With PET-OMat-S (machine-learned potential), we obtain for Co4 Fe5 Pt1 (P4/mmm, #123) (+1.2% uniaxial strain along [001]) a strain energy per atom of 0.561 meV per atom and a uniaxial stress (tension positive) of 1.295 GPa.
Calculations on Ta3 Ti2 V3 (Immm, #71) (at 5 GPa) with DFT (r2SCAN) yield an average volume per atom of 15.6 Å3/atom.
With PET-OMAD-S (machine-learned potential), we obtain for Al2 Ir1 Mg4 Pt1 (P-6m2, #187) (at 6 GPa) an average volume per atom of 16.5 Å3/atom.
With DFT-PBEsol, we obtain for a sheet of ordered AgBr0.5I0.5 a theoretical Eg^dir of 1.631 eV.